First-principles data

Crystal & Case & Method & Remark & Result \\
\hline
(101) surface of α-cristobalite SiO$_2$ with 4.9 Q³ silanols/nm² & band of the bend of OH bonded to Si (the lower in wavenumber of 2 such; one mode per cell) at the reacting site after the step O-HfCl3* + NH3 → O-HfCl2(NH2)* + HCl (earlier: HfCl4 binds at O-H and loses Cl as HCl), 1.6 nm² cell & r2SCAN+rVV10 & such values missed their lab check in r2SCAN+rVV10; the product may have lower forms; less sure, as it couples to atoms that were held & harmonic vibrational frequency 862 cm⁻¹; harmonic frequency of the deuterated isotopologue (D replacing H) 634 cm⁻¹ \\
otherwise H-passivated Si(001)-(2×1) surface & band of the antisymmetric deformation of SnH3 bonded to Ge (2 modes per cell) at the reacting site after the step SnH4(g) → SnH3* + H* (at the two atoms of one dimer (bare Ge and bare Ge)), 2.4 nm² cell & r2SCAN+rVV10 & the product may have lower forms & harmonic vibrational frequency (intensity-weighted average) 716 cm⁻¹; harmonic frequency of the deuterated isotopologue (D replacing H) 508 cm⁻¹ \\
4H-SiC & pair made of the silicon vacancy and carbon on the silicon site, 4H polytype, charge -1, Cs symmetry, local vibrational mode: the 3rd highest of 3, mostly of atoms other than the defect's C, in a phonon gap & RPBE at r2SCAN's lattice & its lab check passed, but had no case like this; the ground state's spin is unsure & harmonic frequency 661 cm⁻¹ \\
β-Si$_3$N$_4$(0001) with NH$_2$ and NH coverages of 6.0 and 6.0 nm⁻² & band of the bend of NH bonded to Hf and Si (one mode per cell) at the reacting site after the step N-H* + Hf(NEtMe)4 → N-Hf(NEtMe)3* + HNEtMe, 1.5 nm² cell & r2SCAN+rVV10 & such values missed their lab check in r2SCAN+rVV10; the product may have lower forms & harmonic vibrational frequency 977 cm⁻¹ \\